First-principles data

- Ti2Mn2RuIrSi2 (P-4m2): r2SCAN meta-GGA density of electronic states at ε_F 0.43 per eV per atom
- Sr3Pt3Ga2 (Pnma): r2SCAN meta-GGA density of electronic states at ε_F 0.27 per eV per atom
- Ca2CrH6 (Fm-3m): r2SCAN meta-GGA density of electronic states at ε_F 0.24 per eV per atom
- YbPtIn (P-62m): r2SCAN meta-GGA density of electronic states at ε_F 0.88 per eV per atom
- Pt3Si2 (Cmcm): r2SCAN meta-GGA density of electronic states at ε_F 0.30 per eV per atom
- La2Ni3PtP4 (P-4m2): r2SCAN meta-GGA density of electronic states at ε_F 0.39 per eV per atom
- TiNb3Al4 (Pmn21): r2SCAN meta-GGA density of electronic states at ε_F 0.62 per eV per atom
- TlFeOsO6 (P312): r2SCAN+U density of electronic states at ε_F 0.35 per eV per atom
- CaIrGa4 (Cmcm): r2SCAN meta-GGA density of electronic states at ε_F 0.36 per eV per atom
- LaPt2ZnGa (I-4m2): r2SCAN meta-GGA density of electronic states at ε_F 0.53 per eV per atom
- Ca2ZnAl7 (P4mm): r2SCAN meta-GGA density of electronic states at ε_F 0.23 per eV per atom
- Ce2UNpN4 (P2/m): r2SCAN meta-GGA density of electronic states at ε_F 0.79 per eV per atom